With r2SCAN, against HSE06's band edges, we obtain for interstitial K in orthorhombic LaYO<sub>3</sub> a depth of the donor charge transition level from the CBM of 1.27 eV, an acceptor level above the VBM of 5.04 eV and a distance of the deepest charge transition level from the closer band edge of 1.27 eV.
Calculations on interstitial H in AgCuBeSiTe<sub>4</sub> in Pc with r2SCAN, against HSE06's band edges yield a depth of the donor charge transition level from the CBM of 1.14 eV, a distance of the deepest charge transition level from the closer band edge of 0.51 eV, an acceptor level above the VBM of 0.51 eV and a formation energy of interstitial H⁺ with the Fermi level at the valence band maximum of 1.26 eV.
With r2SCAN+rVV10, against HSE06's band edges, we obtain for interstitial H in Cd<sub>3</sub>BeTe<sub>4</sub> in Pmn2<sub>1</sub> a depth of the donor charge transition level from the CBM of 1.24 eV, an acceptor level above the VBM of 0.84 eV, a distance of the deepest charge transition level from the closer band edge of 0.84 eV and a formation energy of interstitial H⁺ with the Fermi level at the valence band maximum of 1.15 eV.
With a hydrogen-like model (on r2SCAN's band mass), we obtain for interstitial Cu in InAl<sub>3</sub>N<sub>4</sub> in Cm (remark: a hydrogen-like estimate) a depth of the donor charge transition level from the CBM of 0.04 eV and a distance of the deepest charge transition level from the closer band edge of 0.04 eV.
With r2SCAN, against HSE06's band edges, we obtain for interstitial H in RhP<sub>2</sub>O<sub>6</sub> in C2/c a depth of the donor charge transition level from the CBM of 1.35 eV, an acceptor level above the VBM of 2.56 eV, a distance of the deepest charge transition level from the closer band edge of 1.35 eV and a formation energy of interstitial H⁺ with the Fermi level at the valence band maximum (H<sub>2</sub> gas reference) of -0.07 eV.
Calculations on interstitial H in Hg<sub>2</sub>Be<sub>2</sub>AuAlTe<sub>6</sub> in C2 with r2SCAN+rVV10, against HSE06's band edges yield a depth of the donor charge transition level from the CBM of 0.75 eV, an acceptor level above the VBM of 0.74 eV, a distance of the deepest charge transition level from the closer band edge of 0.74 eV and a formation energy of interstitial H⁺ with the Fermi level at the valence band maximum of 1.04 eV.
Calculations on P on the S site in As<sub>4</sub>S<sub>6</sub> in Fd-3m with r2SCAN+rVV10, against HSE06's band edges yield a depth of the donor charge transition level from the CBM of 1.31 eV, a dopant acceptor ionization energy E<sub>A</sub> − E<sub>V</sub> of 1.89 eV and a distance of the deepest charge transition level from the closer band edge of 1.31 eV.
With r2SCAN+rVV10, against HSE06's band edges, we obtain for interstitial H in clinocervantite (SbO<sub>2</sub>) a depth of the donor charge transition level from the CBM of 0.48 eV, a distance of the deepest charge transition level from the closer band edge of 0.48 eV and a formation energy of interstitial H⁺ with the Fermi level at the valence band maximum of -1.47 eV.
Calculations on interstitial Li in LuAlO<sub>3</sub> perovskite with r2SCAN, against HSE06's band edges yield a depth of the donor charge transition level from the CBM of 1.15 eV and a distance of the deepest charge transition level from the closer band edge of 1.15 eV.
With r2SCAN, against HSE06's band edges, we obtain for Co on the Ni site in LiNiAlO<sub>4</sub> in P4<sub>1</sub>22 a depth of the donor charge transition level from the CBM of 2.39 eV, an acceptor level above the VBM of 2.34 eV, a distance of the deepest charge transition level from the closer band edge of 0.94 eV, a peak position of the acceptor luminescence band of 1.94 eV and a defect capture barrier E<sub>b</sub> (classical) of 2.34 eV.
Calculations on Mg on the In site in LaInN<sub>2</sub> in Pna2<sub>1</sub> with r2SCAN, against HSE06's band edges yield a depth of the donor charge transition level from the CBM of 1.49 eV, an acceptor level above the VBM of 0.81 eV and a distance of the deepest charge transition level from the closer band edge of 0.81 eV.
With r2SCAN, against HSE06's band edges, we obtain for As on Se's site in LiCuZnAl2Se2S3 in C2221 a depth of the donor charge transition level from the CBM of 2.72 eV, an acceptor level above the VBM of 1.12 eV, a distance of the deepest charge transition level from the closer band edge of 1.12 eV, a peak position of the acceptor luminescence band of 1.65 eV and a defect capture barrier E<sub>b</sub> (classical) of 1.58 eV.
With r2SCAN+rVV10, against HSE06's band edges, we obtain for interstitial H in WMoS4 in Pnma a depth of the donor charge transition level from the CBM of 0.61 eV, an acceptor level above the VBM of 1.17 eV, a distance of the deepest charge transition level from the closer band edge of 0.61 eV and a formation energy of interstitial H⁺ with the Fermi level at the valence band maximum of 1.41 eV.
Calculations on N on O's site in (COS)(CO2)8 in Cm with r2SCAN+rVV10, against HSE06's band edges yield a depth of the donor charge transition level from the CBM of 6.07 eV, an acceptor level above the VBM of 3.22 eV, a distance of the deepest charge transition level from the closer band edge of 3.22 eV, a defect emission peak energy of 3.01 eV and a defect capture barrier E<sub>b</sub> (classical) of 8.33 eV.
Calculations on interstitial H in Na<sub>2</sub>MgSbBr in P-3m1 with r2SCAN, against HSE06's band edges yield a depth of the donor charge transition level from the CBM of 1.20 eV, a distance of the deepest charge transition level from the closer band edge of 0.36 eV, an acceptor level above the VBM of 0.36 eV and a formation energy of interstitial H⁺ with the Fermi level at the valence band maximum of 0.86 eV.
With r2SCAN+rVV10, against HSE06's band edges, we obtain for interstitial H in TaTeI3 in C2/c (remark: relaxed again to a b axis 10% shorter than its try's) a depth of the donor charge transition level from the CBM of 1.07 eV, an acceptor level above the VBM of 0.82 eV, a distance of the deepest charge transition level from the closer band edge of 0.69 eV and a formation energy of interstitial H⁺ with the Fermi level at the valence band maximum of 1.04 eV.